Calculations on a Ge dopant on a P site (Ge$_{\mathrm{P}}$) in B3 AlP with DD-RSH-CAM (remark: this method missed its lab check on levels) yield a full width at half maximum of the emission band at 300 K for electron capture at charge 0 of 0.38 eV. Calculations on gaseous PtMe2(cod) (cod: 1,5-cyclooctadiene) with PBE0-D3(BJ) yield a dipole moment of the molecule, μ of 3.68 D, an E(HOMO) of -6.27 eV, a calculated HOMO-LUMO energy gap of 5.40 eV, a ZPVE of 672.9 kJ mol⁻¹, a standard molar entropy S°_m(298 K) of 458 J/(mol K) and a harmonic wavenumber of the strongest infrared band of 3016 cm^-1. With ωB97X-D3(BJ), we obtain for the gas-phase silylation Ru(acac)2(CO)2 + SiH4 → Ru(SiH3)(acac)(CO)2 + Hacac (Hacac: acetylacetone (enol), acac: acetylacetonate) a singlet TS entropy relative to isolated reactants (T = 298 K, p = 1 bar) of -148.0 J/(mol K) and a ZPE(TS) − ΣZPE(isolated reactants) for the singlet path of 0.0 kJ mol⁻¹. Calculations on O-deficient, La-doped monoclinic ZrO$_{2}$ (P21/c), 6.25% of cation sites holding La and 1.56% of O sites empty for charge neutrality (ε$_{xx}$ = ε$_{yy}$ = +2% referred to the polar phase's (001) plane, this phase's own lowest-energy orientation, one SQS realization, Zr$_{30}$La$_{2}$O$_{63}$) with GGA-PBEsol (remark: not checked against measurements) yield a shortest cell edge in the pseudocubic setting of 5.178 Å, a middle pseudocubic lattice parameter of 5.178 Å and a longest cell edge in the pseudocubic setting of 5.390 Å. With r2SCAN+rVV10, we obtain for the reaction H* + H* → H2(g) (recombinative desorption) at neighbouring atoms of two dimers in one row (Si-H and Si-H) on otherwise clean Si(001)-2×1 with one P atom in the nearest like top site not bonded to the site (2.36 nm² surface cell) (remark: not checked against measurements; a bare dimer is flat rather than buckled in some state; includes a rearrangement after desorption) an energy needed to release the adsorbed product into the gas phase of -0.10 eV. Calculations on substitutional Cl at the O site in a-InGaZnO with In:Ga:Zn = 1:3:2 (O site, original bond lengths Ga–O 1.84 Å, Zn–O 1.98 Å, Ga–O 2.01 Å, Zn–O 2.16 Å, E$_{F}$ at the CBM, referenced to ½Cl$_{2}$ and ½O$_{2}$) with HSE (remark: a learned potential made the glass; not checked against measurements; one site in one model; the ion has left its site, so it's more like an interstitial near a neutral vacancy) yield an E$_{form}$, charge state -1 of 3.64 eV. Calculations on the reaction [C4H9O3P]H* + Hf(MeCp)2Me(OMe) → [C4H9O3P]Hf(MeCp)2(OMe)* + CH4 (Hf(MeCp)2Me(OMe) = methoxo(methyl)bis(methylcyclopentadienyl)hafnium) at a full inhibitor layer of butylphosphonic acid (bound by BuPO3H2 + OH* → PC4H10O3* + H2O; 3.4 per nm²), less one molecule per cell, on amorphous SiO$_{2}$ with 4.1 OH/nm² (1.45 nm² supercell, gas pressure 10 Pa) with transition-state theory on HSE06-D3(BJ)//r2SCAN+rVV10 (remark: not checked against measurements; from a constrained structure, not a true saddle; one patch of a glass that a learned potential made; the slab has a lower form; the true top may be higher; with estimated vibrations) yield a log10 of the net rate per site in s⁻¹ at 150 °C, for this reaction in the absence of competing ones of -1.8, a log10 of the net rate per site in s⁻¹ at 250 °C, for this reaction in the absence of competing ones of -2.2 and a log10 of the net rate per site in s⁻¹ at 350 °C, for this reaction in the absence of competing ones of -2.4. Calculations on the transformation of surface-bound Mo(NH$_{2}$)I$_{2}$ into surface-bound Mo(HI)(NH)I on the Mo/N-terminated (001) facet of β-phase Mo$_{2}$N with harmonic transition-state theory on r2SCAN+rVV10//rev-vdW-DF2 (remark: the same calculation in rev-vdW-DF2 missed its lab check on barriers; the program warned about an electronic state; the barrier may be far too high, as the path may not begin at the reactant's lowest pose; only an estimate, as no saddle converged) yield a log10 k$_{fwd}$ (s⁻¹) at 200 °C of -15.9, a log10 k$_{fwd}$ (s⁻¹) at 300 °C of -10.6, a log10 k$_{fwd}$ (s⁻¹) at 400 °C of -6.9 and a lg(k$_{rev}$/s⁻¹) at 300 °C of 8.3. With HSE06 on r2SCAN geometries, we obtain for an O atom (bonded to 2 In and 1 Ga; to 3 In and 1 Ga without the defect; 3.34 Å from the defect) at an O vacancy (charge +2; the missing O was bonded to 2 In and 1 Ga; nearest metals Ga at 1.9 Å, In at 2.2 Å, In at 2.2 Å, In at 3.4 Å and In at 3.8 Å) in amorphous InGaZnO_x (In/Ga/Zn molar ratio 3/1/1) (remark: such values missed their lab check; a learned potential made the glass; includes a lasting rearrangement of the glass) a NQCC C_Q for ¹⁷O of -2.56 MHz. With HSE, we obtain for H_i near the a-HfO$_{2}$/a-InGa$_{3}$Zn$_{2}$O$_{8}$ interface (depth of 0.6 Å in amorphous InGa$_{3}$Zn$_{2}$O$_{8}$ from interface 2, 1 O neighbor(s) in charge state +1, 1 Ga and 1 Hf neighbor(s) in charge state -1) (remark: one site in one model; a metastable level; this method missed its lab check) a 0/-1 CTL referenced to the VBM of amorphous InGa$_{3}$Zn$_{2}$O$_{8}$ of 1.09 eV, a (0/-1) charge transition level below the CBM of amorphous InGa$_{3}$Zn$_{2}$O$_{8}$ of 1.77 eV, a 0/-1 CTL referenced to the VBM of amorphous HfO$_{2}$ of 1.01 eV and a (0/-1) charge transition level below the CBM of amorphous HfO$_{2}$ of 4.55 eV. Calculations on atomic Ru adsorbed on Al-terminated RuAl(100) precovered with 7.4 Al per nm² (1.07 nm² cell) with rev-vdW-DF2 (remark: this method missed its lab check on clean surfaces) yield an E$_{f}$ vs. bulk Ru of 0.21 eV and a ΔE$_{ads}$ relative to the clean surface (positive = weaker adsorption) of -1.32 eV. With r²SCAN, we obtain for an Os dopant on a Si site (Os$_{\mathrm{Si}}$) in 4H-SiC [P6$_{3}$mc, hexagonal] (hexagonal Si site, spin moment 0 μB in charge state 0 and 1 μB in charge state -1) (remark: this method missed its lab check) an acceptor level (0/-1) above E$_{v}$ of 2.43 eV and an acceptor level (0/-1) below E$_{c}$ of 0.18 eV. With PBEsol + Landauer transport, we obtain for Si in fcc Rh (at the Σ3 (111)[1$\bar{1}$0] coherent twin STGB) (replacing Rh, 1.33 solute atoms per nm²) (remark: the same calculation in r2SCAN missed its lab check on pure metals' clean boundaries; may not be converged) an additional specific resistance due to the solute of 0.0862 fΩ m², an area-normalized resistance of 0.164 fΩ m², a 1 − T̄ (T̄ = mean electron transmission probability) of 26.5 % and an area-normalized Landauer conductance of 1.617 ×10¹⁵ S/m². Calculations on fluorinated monoclinic-phase HfO$_{2}$($\bar{1}$11) in a rearranged configuration carrying F, with O atoms replaced at an areal density of 0.8 nm⁻², each by 2 F (1.31 nm² surface cell) with r2SCAN+rVV10 (remark: a rebuilt layer, which a real surface needn't reach) yield a highest occupied energy level in the top half of the slab with respect to vacuum of -10.32 eV and a LUMO energy of the top half of the slab with respect to the vacuum level of -4.38 eV. With rev-vdW-DF2, we obtain for an adlayer of CH2CHCH2 on Ru(0001) (1.02 nm² cell) a Φ(θ = 6.9 nm⁻²) of 4.12 eV and a Δq$_{Bader}$ per adsorbate (mean, negative for electron gain) at 6.9 nm⁻² of -0.32 e. Calculations on an In atom (neighbours O at 2.06, 2.09, 2.15, 2.22 and 2.57 Å; nearest metal Ga at 3.23 Å; 4.42 Å from the defect) at an O vacancy (charge +1; the missing O was bonded to 3 In and 1 Zn; nearest metals In at 2.0 Å, Zn at 2.1 Å, In at 2.3 Å, In at 2.3 Å and In at 3.7 Å) in amorphous In-Ga-Zn oxide (In:Ga:Zn = 2:1:1) with r²SCAN (remark: a learned potential made the glass; it may ionize in a larger cell; this form is never the stable one in HSE06) yield a s-projected atomic spin population (PAW sphere) of 0.012 electrons, an on-site p spin magnetisation within the PAW radius of 0.006 electrons and a net spin of d character in the atom's projector augmented-wave sphere of 0.000 electrons.